Simulation summary

| Crystal | Symmetry | Case | Method | Result |
|---|---|---|---|---|
| nine-layer rhombohedral RuBaO₃ | - | - | DFT (r2SCAN) | B_0 120 GPa |
| rhombohedral WTa₁₅Ag₁₆O₄₈ | #148 | - | DFT (r2SCAN) | net spin moment 0.00 μ_B/atom |
| tetragonal Bi₂O₂Te | #139 | - | DFT (r2SCAN) | theoretical density 9.43 g/cc; ΔE vs. competing phases -7 meV per atom; energy of cohesion 3.46 eV atom⁻¹ |
| tetragonal Pd₃Mg | #139 | interstitial N atom (Nᵢ) | BEEF-vdW | binding energy (BE) of one additional N atom -1.29 eV; lattice volume expansion due to a single nitrogen interstitial 8.9 Å^3; net cell magnetic moment change ΔM for one added N atom 0.00 Bohr magnetons |